First-principles data

crystal, space group, system, functional, remark, formation energy per atom [eV per atom]
Tl2MnSiS4, I-42m, -, PBEsol, -, -0.54
SrMgSb, I4/mmm, -, LDA, doubtful: it includes the strain energy of another functional's geometry, -0.79
SrNiO3, Pm-3m, -, r²SCAN, -, -1.74
In3Ga3Se4Te2, -, nanosheet, rSCAN, doubtful: it includes the strain energy of another functional's geometry, -0.57
Hg4SnSe2Te3, R3m, -, PBEsol, -, -0.13
Rb2Sb2TeSe3, P1, -, MACE-MPA-0 (machine-learned potential), -, -0.67
GdFeGe2, Cmcm, -, PBEsol, -, -0.56
InSnCrF6, P3, -, rVV10, -, -2.44
NTe, Cmcm, -, r²SCAN+rVV10, doubtful: two programs disagree under rev-vdW-DF2, 0.81
BaAgSi6, P4/mmm, -, SOGGA11, -, 0.06
Mo2Re2S5Te3, P3m1, -, HSE06+D3(BJ), -, -0.46
C6H18N8O6Se2, P-1, -, PBEsol+D3, doubtful: it includes the strain energy of another functional's geometry, -0.64
La6GeAs2, Amm2, -, mBEEF, doubtful: it includes the strain energy of another functional's geometry, -0.92
Fe2Au5Si, Pbam, -, LDA, not the ground state; doubtful: it includes the strain energy of another functional's geometry, 0.23
LuIrAl, P-62m, -, optPBE-vdW, doubtful: it includes the strain energy of another functional's geometry, -0.97
SnHg5S6, P2/m, -, PBEsol, -, -0.16
Sn3PbTe4, Pm-3m, -, TM, -, -0.32
BaAgIn6, P4/mmm, -, PBEsol+D3, doubtful: it includes the strain energy of another functional's geometry, -0.29
NiPtCu6, P4/nmm, -, SevenNet-0 (machine-learned potential), -, -0.05
NbV3, P4/nmm, -, SevenNet-l3i5 (machine-learned potential), -, 0.04
LaInZnTe3, Cmcm, -, PBEsol, -, -0.77
Sc3Pd2Sn4, P-6, -, PBEsol, -, -0.70
TaVSSe3, P3m1, -, r²SCAN+rVV10, doubtful, -0.96
AuInGa4Se8, P-42m, -, PET-OMAD-S (machine-learned potential), -, -0.48